Relaxed structures from a DFT study of these cases:
- C on O's site with added H near the interface of amorphous Al2O3 on amorphous InGaZnO4
- C on O's site near the interface of amorphous Al2O3 on amorphous InGaZnO4

They can include metastable forms and reference structures, such as a clean host or a free molecule. Learned potentials proposed many of the starting structures, and made any amorphous part.

A periodic cell (Al52CGa20HIn20O157Zn20, charge +1, net moment 2 μB), relaxed in r2SCAN:
271
Lattice="11 0 0 0 11 0 0 0 25.6374" pbc="T T T"
O 7.594 9.485 0.241
Ga 8.291 3.739 0.31
O 0.288 9.924 0.271
In 2.586 3.961 0.475
Zn 6.934 0.253 0.627
Zn 3.551 0.515 0.64
O 5.716 7.203 0.659
Ga 5.718 5.32 1.066
O 8.993 5.306 1.088
In 10.959 6.145 1.15
In 3.59 7.506 1.076
O 1.402 7.715 1.137
In 9.427 9.087 1.082
O 5.894 3.223 1.165
O 3.862 5.379 1.327
O 3.118 2.202 1.585
O 9.057 2.641 1.62
Zn 10.961 2.899 1.627
O 3.377 9.78 1.55
O 0.422 0.985 1.768
Zn 1.499 9.632 1.854
O 0.93 4.462 2.176
O 5.864 0.261 2.33
Ga 5.806 2.082 2.534
O 8.852 10.563 2.55
O 9.669 7.522 2.552
O 6.426 5.569 2.857
Zn 8.468 5.79 2.938
Ga 10.426 0.299 3.14
O 4.34 7.692 3.102
Ga 2.859 2.015 3.367
In 4.344 9.864 3.426
Zn 8.877 2.846 3.519
O 0.444 9.711 3.519
O 1.097 6.719 3.726
O 7.157 2.056 3.841
O 4.62 2.692 3.842
Zn 4.995 4.697 3.921
Ga 1.351 4.871 3.948
O 2.914 0.317 4.012
Ga 10.764 7.965 3.989
In 7.471 10.873 4.194
O 9.354 4.53 4.257
Zn 2.912 7.134 4.302
In 6.072 7.322 4.328
O 1.681 2.98 4.36
O 10.1 1.447 4.547
O 3.22 5.185 4.536
O 6.059 9.404 4.491
O 7.968 6.929 5.046
Zn 1.674 10.185 5.021
O 3.036 8.847 5.163
Ga 5.977 2.449 5.403
O 6.237 4.265 5.476
Zn 0.095 2.906 5.63
O 8.82 10.056 5.609
H 3.79 1.136 5.752
O 10.71 8.089 5.795
O 0.843 4.842 5.866
In 8.305 5.018 5.967
O 6.78 0.926 6.05
O 5.077 6.784 6.141
C 4.157 1.992 6.346
In 2.786 3.961 6.268
In 9.783 0.503 6.689
Zn 0.318 6.469 6.725
In 8.731 8.22 6.689
O 0.878 10.686 6.743
In 3.949 8.281 6.969
O 9.756 2.596 7.096
O 1.507 2.488 7.174
Zn 2.48 0.78 7.379
Zn 5.651 5.345 7.381
O 9.442 6.232 7.398
O 4.18 10.365 7.418
O 1.813 7.583 7.594
O 7.43 4.403 7.788
O 7.011 8.773 7.811
Ga 0.822 9.159 7.837
In 6.394 10.804 7.76
O 4.016 4.338 7.888
O 8.452 0.388 8.368
In 8.058 2.543 8.546
O 10.125 8.882 8.487
Ga 4.366 2.655 8.609
O 6.03 1.854 8.664
In 0.24 3.043 8.813
Zn 8.534 5.5 9.032
O 4.211 8.254 9.102
O 3.292 1.145 9.174
O 5.9 6.045 9.276
O 1.944 9.713 9.306
Ga 3.884 10.125 9.318
O 10.978 1.05 9.421
Zn 2.245 7.507 9.562
O 9.443 3.82 9.664
In 6.323 8.096 9.674
O 5.687 10.371 9.896
O 1.671 3.909 10.015
Ga 9.974 7.913 10.084
Zn 1.609 0.413 10.164
O 8.301 7.061 10.219
In 9.382 0.17 10.383
O 4.492 3.411 10.39
Ga 4.714 5.263 10.419
O 0.466 6.912 10.374
Zn 6.042 1.286 10.588
O 7.95 1.69 10.648
O 3.192 6.366 10.79
Ga 2.832 3.006 11.21
O 9.75 9.348 11.276
In 1.181 5.335 11.624
O 2.146 1.385 11.682
In 9.15 2.999 11.734
O 3.386 9.375 11.774
Zn 7.521 6.355 12.004
Ga 4.216 7.504 11.972
O 5.897 8.456 11.987
O 5.427 5.918 12.059
O 5.171 1.221 12.268
O 10.973 3.646 12.296
O 8.111 4.628 12.447
Zn 5.021 10.314 12.378
O 10.073 0.99 12.468
O 2.802 4.21 12.573
Ga 0.861 1.247 12.969
Ga 9.801 8.95 13.093
O 8.3 7.79 13.235
Ga 2.281 9.13 13.286
O 0.538 8.284 13.395
Zn 4.333 4.864 13.461
O 3.236 7.385 13.49
O 0.523 5.63 13.632
Ga 5.942 2.019 13.692
O 7.81 2.193 13.733
Ga 6.684 8.456 13.804
O 1.49 10.753 13.857
O 5.873 3.822 14.013
Al 0.04 4.003 14.1
Al 7.722 4.093 14.082
O 6.253 10.215 14.069
O 0.79 2.394 14.356
Al 0.624 7.003 14.639
O 9.506 9.996 14.568
In 9.306 1.107 14.792
O 9.396 3.812 14.861
O 7.438 5.618 15.043
O 3.102 9.266 15.075
O 5.712 7.634 15.232
O 4.112 5.717 15.326
Al 3.625 7.538 15.315
O 5.325 1.469 15.384
O 10.188 7.279 15.607
Al 1.922 10.465 15.605
O 1.96 6.792 15.72
Al 6.179 10.946 15.683
O 3.049 3.406 15.779
Al 5.805 5.738 15.843
O 0.662 4.27 15.998
Al 1.377 2.521 16.073
Al 2.438 5.062 16.059
Al 8.627 6.526 16.05
Al 9.814 9.022 16.058
O 7.827 0.331 16.222
O 2.232 1.01 16.291
O 8.163 8.29 16.33
Al 4.579 2.785 16.399
O 0.459 9.698 16.354
O 10.493 1.888 16.513
Al 9.769 3.586 16.683
O 5.719 4.139 16.774
O 5.515 9.77 16.799
Al 6.504 8.251 16.945
O 8.042 2.835 17.245
O 8.91 5.173 17.19
O 3.938 7.683 17.28
O 6.642 6.424 17.374
Al 7.254 4.355 17.63
O 2.721 10.189 17.701
Al 7.881 1.174 17.781
O 2.497 5.223 17.831
O 4.275 1.967 17.919
Al 4.173 9.327 17.851
O 1.523 2.607 18.037
Al 2.621 1.073 18.136
Al 0.979 9.611 18.067
Al 2.715 6.888 18.326
O 10.306 3.544 18.493
O 1.362 7.973 18.548
O 10.173 9.122 18.538
O 6.463 0.555 18.638
Al 10.864 1.81 18.63
Al 1.149 4.322 18.655
O 6.743 8.53 18.718
O 0.855 0.232 18.819
O 9.3 0.84 18.768
O 0.116 5.772 18.89
Al 9.45 5.077 19.215
Al 7.2 6.817 19.159
O 7.461 4.772 19.335
O 8.939 6.864 19.328
Al 10.692 7.467 19.27
Al 5.102 1.543 19.464
O 4.542 9.364 19.633
Al 9.466 10.32 19.652
Al 6.369 9.995 19.794
O 3.324 0.917 19.882
O 3.448 6.755 19.936
O 1.879 4.257 20.345
O 0.438 1.943 20.434
O 5.985 2.826 20.445
O 5.942 6.415 20.353
O 7.981 10.197 20.511
Al 0.962 0.224 20.707
Al 4.832 7.786 20.741
Al 6.15 4.647 20.788
O 2.059 9.782 20.849
O 5.555 0.378 20.875
O 9.768 4.735 20.942
Al 3.746 10.501 20.938
O 0.104 7.503 21.001
Al 2.946 5.495 21.059
O 10.437 10.386 21.078
Al 1.293 3.012 21.477
O 6.189 8.802 21.464
O 4.377 4.595 21.633
Al 6.6 1.678 21.805
Al 0.052 5.806 21.813
Al 1.661 8.194 21.774
O 3.605 8.25 22.011
Al 7.589 9.627 22.135
O 8.27 2.354 22.24
O 1.818 6.296 22.157
O 7.191 4.871 22.299
Al 8.875 4.205 22.388
O 0.988 0.502 22.523
O 2.692 2.476 22.501
O 0.426 3.984 22.637
O 3.858 10.945 22.754
Al 4.146 3.387 22.908
Al 10.606 10.259 22.867
O 6.989 0.118 23.002
O 9.06 9.091 22.991
O 5.614 2.415 23.117
O 9.792 5.956 23.1
Al 2.46 0.87 23.299
O 0.768 8.883 23.283
O 5.032 6.452 23.615
Al 4.149 7.92 23.636
Al 6.588 5.776 23.707
Al 5.348 10.84 23.721
Al 9.285 7.48 23.769
Al 8.71 1.727 23.857
O 10.001 0.534 24.195
O 9.311 3.547 24.205
O 7.588 7.18 24.199
Al 0.096 3.941 24.331
O 5.367 9.139 24.253
O 4.074 3.497 24.677
O 2.832 8.05 24.767
O 2.135 0.538 24.958
Al 5.72 2.659 25.005
Al 1.054 8.411 25.017
O 6.702 4.622 25.094
O 5.199 0.822 25.213
O 7.507 1.955 25.165
O 1.008 5.151 25.209
O 10.274 7.679 25.239
Al 6.569 8.239 25.203
O 0.572 2.583 25.354
Al 0.439 0.75 25.517

A periodic cell (Al52CGa20HIn20O157Zn20, charge +2, net moment 1 μB), relaxed in r2SCAN:
271
Lattice="11 0 0 0 11 0 0 0 25.6374" pbc="T T T"
Ga 8.255 3.749 0.333
O 7.553 9.481 0.266
O 0.277 9.932 0.282
In 2.558 3.932 0.479
Zn 6.897 0.273 0.57
Zn 3.58 0.473 0.615
O 5.717 7.176 0.721
In 3.568 7.48 1.034
Ga 5.671 5.277 1.142
O 1.378 7.708 1.136
In 9.407 9.065 1.06
O 5.877 3.214 1.215
O 8.992 5.277 1.197
In 10.95 6.143 1.179
O 3.812 5.376 1.333
O 3.369 9.708 1.465
O 3.189 2.18 1.588
O 9.011 2.604 1.609
Zn 10.895 2.901 1.634
O 0.471 1.011 1.776
Zn 1.509 9.618 1.847
O 5.675 0.257 2.154
O 0.937 4.414 2.182
O 8.894 10.557 2.494
Ga 5.581 2.044 2.553
O 9.68 7.54 2.597
O 6.385 5.494 2.943
Zn 8.496 5.771 3.039
Ga 10.474 0.268 3.098
O 4.325 7.71 3.104
Ga 2.809 1.947 3.344
In 4.423 9.869 3.289
Zn 8.623 2.721 3.459
O 0.493 9.707 3.545
O 1.085 6.684 3.687
O 6.989 1.787 3.831
O 2.914 0.212 3.877
Ga 1.415 4.842 3.912
O 4.498 2.64 3.961
Ga 10.815 7.99 4.001
Zn 5.046 4.573 4.138
Zn 2.875 7.144 4.195
In 6.109 7.277 4.242
In 7.602 10.745 4.171
O 9.343 4.275 4.321
O 1.644 2.879 4.39
O 6.124 9.36 4.377
O 10.016 1.403 4.473
O 3.21 5.161 4.579
O 8.026 6.748 4.953
Zn 1.774 10.247 5.047
O 3.001 8.768 5.303
Zn 10.778 3.077 5.396
Ga 6.022 2.08 5.539
O 6.335 3.925 5.532
O 8.945 9.842 5.495
O 0.812 4.755 5.786
O 10.871 7.985 5.849
In 8.264 4.851 5.994
O 5.209 6.545 6.042
H 3.536 1.024 6.07
O 7.471 1.012 6.216
In 2.674 3.732 6.167
C 4.587 0.927 6.358
In 9.707 0.531 6.485
In 8.823 8.049 6.612
O 0.734 10.619 6.642
Zn 0.33 6.274 6.777
In 3.811 7.756 6.883
O 4.83 10.757 7.033
O 9.856 2.617 7.115
Zn 5.693 5.106 7.338
O 1.621 2.454 7.371
O 9.464 6.084 7.353
O 4.199 3.86 7.506
Ga 0.758 8.942 7.516
O 1.804 7.333 7.641
O 7.174 8.645 7.711
In 6.907 10.709 7.773
O 7.457 4.363 7.889
Zn 1.682 0.669 8.045
O 8.841 0.346 8.448
O 10.164 8.716 8.41
In 8.167 2.493 8.546
O 6.182 1.758 8.731
Ga 4.489 2.479 8.668
O 4.323 8.415 8.735
Ga 4.132 10.245 8.835
In 0.291 3.083 8.857
O 2.052 9.73 8.932
O 3.454 0.964 9.147
Zn 8.607 5.459 9.052
O 5.736 6.055 9.133
In 6.337 8.041 9.521
O 0.468 1.04 9.631
Zn 2.179 7.732 9.607
O 9.498 3.797 9.709
O 5.885 10.241 9.695
O 1.65 4.098 10.022
Ga 9.942 7.937 10.067
O 8.272 7.036 10.195
O 4.414 3.477 10.287
In 9.723 0.242 10.43
Ga 4.682 5.306 10.406
O 0.473 7.024 10.447
Zn 2.117 0.032 10.602
Zn 6.279 1.027 10.605
O 8.116 1.615 10.638
O 3.28 6.587 10.681
Ga 2.78 3.152 11.181
O 9.752 9.358 11.265
In 1.092 5.429 11.657
O 3.08 9.678 11.742
O 2.279 1.535 11.789
In 9.151 2.997 11.791
O 5.464 5.928 12.027
Zn 7.546 6.385 12.029
Ga 4.251 7.435 12.03
O 5.702 8.591 12.056
O 5.271 1.21 12.193
O 10.976 3.696 12.325
O 10.162 1.027 12.473
O 2.84 4.435 12.477
O 8.133 4.661 12.457
Zn 4.813 10.379 12.475
Ga 0.923 1.356 12.999
Ga 9.747 9 13.091
O 8.206 7.886 13.186
Ga 2.179 9.2 13.326
O 0.472 8.336 13.439
Zn 4.346 4.83 13.511
O 3.188 7.511 13.462
Ga 5.984 1.998 13.665
O 7.851 2.213 13.712
O 0.464 5.697 13.661
Ga 6.609 8.557 13.808
O 1.435 10.836 13.915
O 5.889 3.809 13.969
Al 0.01 4.068 14.138
Al 7.713 4.141 14.092
O 6.181 10.309 14.1
O 0.806 2.491 14.381
O 9.452 10.036 14.569
Al 0.563 7.059 14.685
In 9.312 1.135 14.833
O 9.369 3.861 14.883
O 7.401 5.68 15.03
O 3.07 9.334 15.08
O 5.667 7.71 15.24
O 4.097 5.785 15.292
Al 3.601 7.611 15.316
O 5.316 1.537 15.373
O 10.133 7.327 15.649
Al 6.148 0.015 15.724
O 1.943 6.853 15.709
Al 1.903 10.53 15.654
O 3.039 3.48 15.77
Al 5.781 5.821 15.856
O 0.64 4.339 16.022
Al 1.364 2.591 16.098
Al 2.413 5.127 16.064
Al 8.56 6.584 16.094
Al 9.771 9.079 16.076
O 7.807 0.375 16.242
O 2.23 1.087 16.304
O 8.115 8.364 16.333
Al 4.563 2.843 16.396
O 0.417 9.76 16.364
O 10.477 1.94 16.514
Al 9.735 3.629 16.704
O 5.697 4.208 16.758
O 5.473 9.833 16.823
Al 6.469 8.324 16.965
O 8.868 5.209 17.198
O 8.01 2.872 17.255
O 3.911 7.732 17.282
O 6.636 6.493 17.365
Al 7.222 4.388 17.643
O 2.68 10.237 17.68
Al 7.862 1.216 17.804
O 2.477 5.278 17.833
O 4.265 2.029 17.919
Al 4.13 9.377 17.864
O 1.5 2.664 18.049
Al 2.604 1.134 18.144
Al 0.939 9.66 18.078
Al 2.689 6.939 18.336
O 10.276 3.585 18.503
O 1.335 8.022 18.548
O 10.142 9.168 18.544
O 6.439 0.599 18.643
Al 10.845 1.859 18.663
Al 1.125 4.377 18.662
O 6.708 8.576 18.735
O 0.834 0.279 18.832
O 9.283 0.886 18.784
O 0.085 5.818 18.882
Al 9.422 5.122 19.222
Al 7.174 6.864 19.173
O 7.428 4.825 19.34
O 8.913 6.911 19.328
Al 10.665 7.51 19.275
Al 5.087 1.596 19.469
O 4.506 9.41 19.639
Al 9.44 10.363 19.665
Al 6.338 10.044 19.808
O 3.308 0.965 19.872
O 3.423 6.795 19.937
O 5.974 2.873 20.447
O 1.848 4.302 20.352
O 5.918 6.46 20.367
O 0.418 1.981 20.451
O 7.955 10.232 20.516
Al 0.935 0.258 20.725
Al 4.804 7.828 20.744
Al 6.126 4.692 20.808
O 5.532 0.429 20.878
O 9.745 4.775 20.942
O 2.039 9.819 20.854
Al 3.72 10.553 20.932
O 0.083 7.539 21.003
Al 2.921 5.537 21.066
O 10.411 10.419 21.091
Al 1.274 3.053 21.489
O 6.151 8.852 21.474
O 4.352 4.64 21.639
Al 6.584 1.723 21.817
Al 0.026 5.842 21.816
Al 1.638 8.227 21.783
O 3.578 8.257 22.018
Al 7.569 9.658 22.14
O 1.787 6.324 22.165
O 8.262 2.388 22.253
O 7.173 4.904 22.318
Al 8.863 4.243 22.398
O 0.969 0.532 22.536
O 2.675 2.511 22.508
O 0.387 4.006 22.648
O 3.833 10.964 22.742
Al 4.128 3.43 22.917
Al 10.583 10.286 22.881
O 6.963 0.143 23.001
O 9.03 9.112 23.001
O 5.61 2.487 23.113
O 9.762 5.979 23.1
Al 2.448 0.9 23.303
O 0.739 8.908 23.289
Al 4.122 7.918 23.636
Al 6.567 5.775 23.747
O 5.012 6.455 23.665
Al 5.324 10.827 23.699
Al 9.251 7.498 23.773
Al 8.699 1.759 23.87
O 9.985 0.557 24.211
O 9.29 3.576 24.241
O 7.566 7.182 24.233
Al 0.075 3.957 24.346
O 5.333 9.136 24.274
O 4.054 3.518 24.689
O 2.79 8.028 24.747
O 2.133 0.559 24.961
Al 5.7 2.677 25.006
Al 1.028 8.413 25.016
O 5.172 0.849 25.149
O 6.682 4.62 25.137
O 7.479 1.97 25.163
O 0.98 5.162 25.233
O 10.248 7.677 25.243
Al 6.529 8.226 25.235
O 0.564 2.598 25.37
Al 0.442 0.758 25.519

A periodic cell (Al52CGa20HIn20O157Zn20, charge +2, net moment 1 μB), relaxed in r2SCAN:
271
Lattice="11 0 0 0 11 0 0 0 25.6374" pbc="T T T"
Ga 8.31 3.669 0.233
O 7.578 9.489 0.254
O 0.235 10.045 0.289
In 2.603 3.945 0.518
Zn 3.517 0.461 0.576
Zn 6.885 0.246 0.683
O 5.705 7.204 0.681
O 9.027 5.225 1.044
Ga 5.688 5.312 1.087
In 10.972 6.103 1.122
In 3.577 7.535 1.08
O 1.358 7.745 1.116
In 9.406 9.081 1.109
O 5.764 3.179 1.214
O 3.833 5.411 1.319
O 3.327 9.764 1.548
O 3.119 2.135 1.566
O 8.983 2.566 1.61
Zn 10.872 2.807 1.585
Zn 1.446 9.683 1.869
O 0.923 4.361 2.133
O 5.763 0.218 2.346
O 0.617 1.085 2.258
O 9.631 7.458 2.52
O 8.835 10.589 2.546
Ga 5.567 2.027 2.565
O 6.422 5.553 2.858
Zn 8.455 5.717 2.871
Ga 2.222 1.716 3.113
O 4.365 7.701 3.115
Ga 10.373 0.239 3.31
Zn 8.75 2.816 3.489
O 0.359 9.613 3.511
In 4.277 9.857 3.456
O 1.09 6.632 3.651
O 7.005 2.012 3.83
O 4.269 2.578 3.866
Ga 1.329 4.79 3.912
O 2.741 0.198 4.002
Zn 5.057 4.707 4.008
Ga 10.731 7.853 3.965
O 9.35 4.478 4.219
In 7.461 10.864 4.212
Zn 2.913 7.054 4.261
In 6.1 7.366 4.348
O 1.57 2.914 4.361
O 3.231 5.109 4.478
O 9.921 1.439 4.632
O 5.995 9.467 4.589
O 7.995 6.954 5.044
Zn 1.572 10.018 5.061
C 4.419 2.149 5.17
O 3 8.754 5.16
H 3.727 1.335 5.397
O 6.386 4.282 5.431
O 8.864 9.975 5.539
Ga 6.285 2.452 5.59
Zn 0.045 2.893 5.643
O 10.757 8.012 5.765
O 0.876 4.809 5.873
In 8.386 5.055 5.958
O 5.079 6.731 6.122
O 7.24 1.041 6.236
In 2.793 3.83 6.165
In 9.679 0.492 6.676
Zn 0.398 6.442 6.748
In 8.794 8.196 6.693
O 0.826 10.644 6.754
In 3.972 8.273 6.935
O 1.641 2.4 7.18
O 9.857 2.569 7.184
O 4.201 10.43 7.325
Zn 2.49 0.674 7.363
Zn 5.698 5.291 7.367
O 9.5 6.214 7.404
O 1.831 7.589 7.624
O 4.195 4.015 7.656
O 7.493 4.375 7.778
O 7.041 8.748 7.772
In 6.491 10.788 7.764
Ga 0.827 9.159 7.889
O 8.531 0.339 8.469
O 10.134 8.843 8.509
In 8.117 2.524 8.581
O 6.061 1.825 8.663
Ga 4.41 2.621 8.806
In 0.324 2.998 8.82
Zn 8.615 5.468 9.034
O 4.255 8.281 9.039
O 3.352 1.105 9.17
O 5.866 6.025 9.236
Ga 3.947 10.146 9.246
O 2.002 9.725 9.302
O 0.079 1.052 9.537
Zn 2.277 7.536 9.578
In 6.353 8.074 9.645
O 9.508 3.81 9.686
O 5.753 10.336 9.83
O 1.708 3.955 10.018
Ga 9.974 7.914 10.126
Zn 1.713 0.39 10.243
O 8.306 7.038 10.216
In 9.46 0.178 10.45
O 0.488 6.941 10.402
O 4.48 3.474 10.465
Ga 4.751 5.311 10.479
Zn 6.156 1.155 10.608
O 7.999 1.699 10.668
O 3.236 6.419 10.8
Ga 2.803 3.079 11.28
O 9.756 9.336 11.327
O 2.207 1.429 11.733
In 9.188 3.02 11.748
In 1.162 5.384 11.657
O 3.389 9.394 11.794
Zn 7.563 6.37 12.032
Ga 4.244 7.547 11.995
O 5.914 8.491 11.989
O 5.47 5.954 12.092
O 5.213 1.212 12.245
O 0.024 3.643 12.314
O 10.088 0.996 12.502
O 8.145 4.639 12.464
Zn 4.983 10.326 12.466
O 2.787 4.297 12.62
Ga 0.877 1.272 12.979
Ga 9.811 8.963 13.157
O 8.314 7.793 13.266
Ga 2.276 9.12 13.293
O 0.545 8.288 13.426
Zn 4.351 4.903 13.485
O 3.248 7.383 13.497
Ga 5.963 2.027 13.675
O 7.827 2.202 13.74
O 0.462 5.658 13.653
Ga 6.696 8.463 13.815
O 1.505 10.762 13.835
O 5.881 3.829 13.999
Al 0.043 4.017 14.127
Al 7.731 4.099 14.093
O 6.256 10.221 14.079
O 0.772 2.394 14.38
O 9.516 9.994 14.642
Al 0.613 7.017 14.679
In 9.319 1.105 14.805
O 9.398 3.819 14.882
O 7.442 5.624 15.054
O 3.128 9.283 15.066
O 5.71 7.641 15.237
O 4.119 5.728 15.342
Al 3.636 7.55 15.319
O 5.321 1.477 15.36
Al 1.94 10.484 15.571
O 1.973 6.802 15.728
O 10.204 7.292 15.675
Al 6.178 10.962 15.685
O 3.049 3.417 15.768
Al 5.811 5.749 15.854
O 0.67 4.283 16.009
Al 1.381 2.533 16.082
Al 2.448 5.072 16.063
Al 8.635 6.535 16.055
O 7.818 0.356 16.224
Al 9.828 9.03 16.177
O 2.236 1.019 16.28
O 8.151 8.287 16.332
O 0.512 9.697 16.326
Al 4.585 2.798 16.372
O 10.493 1.898 16.54
Al 9.757 3.594 16.701
O 5.722 4.143 16.768
O 5.524 9.781 16.801
Al 6.502 8.254 16.945
O 8.903 5.186 17.208
O 8.037 2.856 17.266
O 3.937 7.696 17.286
O 6.624 6.427 17.392
Al 7.244 4.377 17.642
O 2.747 10.21 17.71
Al 7.873 1.194 17.776
O 2.498 5.231 17.835
Al 4.186 9.336 17.848
O 4.274 1.975 17.886
O 1.528 2.609 18.038
Al 1.017 9.622 18.026
Al 2.631 1.082 18.114
Al 2.709 6.898 18.322
O 10.132 9.114 18.392
O 10.308 3.548 18.506
O 6.456 0.57 18.633
Al 10.86 1.807 18.607
Al 1.142 4.328 18.643
O 1.357 7.992 18.551
O 6.743 8.542 18.72
O 0.848 0.221 18.799
O 9.292 0.838 18.753
O 0.109 5.777 18.88
Al 9.445 5.085 19.227
Al 7.2 6.83 19.163
Al 10.692 7.467 19.247
O 8.94 6.883 19.343
Al 5.089 1.564 19.425
O 7.452 4.799 19.35
O 4.55 9.38 19.634
Al 9.451 10.293 19.572
Al 6.373 10.015 19.779
O 3.344 0.926 19.86
O 3.433 6.766 19.936
O 1.864 4.261 20.336
O 0.434 1.918 20.426
O 5.928 2.881 20.394
O 5.939 6.448 20.368
O 7.993 10.178 20.489
Al 0.955 0.206 20.678
Al 4.817 7.799 20.742
Al 6.129 4.688 20.793
O 5.587 0.416 20.874
O 2.081 9.791 20.856
Al 3.759 10.512 20.906
O 9.751 4.729 20.956
O 0.117 7.505 20.979
O 10.455 10.308 20.981
Al 2.929 5.498 21.056
Al 1.277 3.011 21.452
O 6.154 8.843 21.477
O 4.36 4.613 21.648
Al 6.534 1.767 21.721
Al 0.036 5.803 21.819
Al 1.675 8.171 21.764
O 3.594 8.215 22.021
Al 7.591 9.604 22.105
O 8.201 2.334 22.178
O 1.801 6.28 22.163
O 7.166 4.859 22.315
O 2.689 2.443 22.446
Al 8.847 4.161 22.394
O 0.95 0.456 22.529
O 0.418 3.941 22.64
Al 10.556 10.142 22.747
O 3.896 10.919 22.714
Al 4.116 3.384 22.902
O 9.044 9.008 22.918
O 7.08 0.119 23.057
O 5.58 2.392 23.103
O 9.808 5.957 23.111
Al 2.485 0.832 23.206
O 0.757 8.864 23.273
Al 4.147 7.911 23.646
Al 8.442 1.449 23.721
Al 6.574 5.743 23.744
O 5.027 6.442 23.659
Al 5.372 10.834 23.707
Al 9.268 7.448 23.785
O 9.878 0.409 24.005
O 9.246 3.554 24.158
O 7.583 7.143 24.244
O 5.379 9.135 24.243
Al 0.028 3.848 24.318
O 4.033 3.473 24.669
O 2.821 8.073 24.768
O 2.132 0.518 24.861
Al 5.674 2.651 25.031
Al 1.04 8.431 25.016
Al 0.371 0.666 25.079
O 6.654 4.568 25.131
O 5.175 0.798 25.198
O 7.457 1.92 25.152
O 0.984 5.013 25.216
O 10.266 7.721 25.242
Al 6.561 8.228 25.218
O 0.371 2.417 25.331
